| crystal | system | theory | remark | result |
|---|---|---|---|---|
| an N vacancy near the interface of Al2SiO5 on GaN(0001) | 1.5 Å into the GaN from interface 1, the Ga face, (0001), of GaN against Al2SiO5, at a site bonded to 4 Ga | HISS | one site in one model; the defect moves or rebonds away from this site; the same calculation in HSE06 missed its lab check | thermodynamic charge transition level ε(+1/-1) referenced to the GaN valence band maximum 3.61 eV |
| vacant O site near the boundary between SiO$_2$ and GaN(1$\bar{1}$00) | within a-SiO$_2$, 1.5 Å beyond interface 1, first shell of 2 Si | TASK | one site in one model; a metastable level in HSE06; a nearby site is lower; a lower state of another sort isn't counted; the same calculation in HSE06 missed its lab check | thermodynamic charge transition level ε(+1/0) referenced to the GaN valence band maximum 0.32 eV |
| C on N's site with added H near the interface of Al2O3 on GaN(0001) | Al$_2$O$_3$/GaN interface 2, nitrogen-polar (000$\bar{1}$) orientation of the GaN, 6.1 Å into the GaN | DFT-HSE06 | one site in one model; one charge is only metastable; the passivant doesn't stay bonded at the defect; this method missed its lab check | thermodynamic charge transition level ε(+1/0) referenced to the GaN valence band maximum -0.34 eV |
| N vacancy with added H near the interface of Si$_3$N$_4$ on the polar faces of GaN | a-Si$_3$N$_4$/GaN(0001) Ga-face, interface 1, 1.5 Å into the a-Si$_3$N$_4$ | TASK | one site in one model; the glass itself may hold the carrier; the passivant doesn't stay bonded at the defect; the defect moves or rebonds away from this site; the same calculation in HSE06 missed its lab check | thermodynamic charge transition level ε(+2/0) referenced to the GaN valence band maximum 0.99 eV |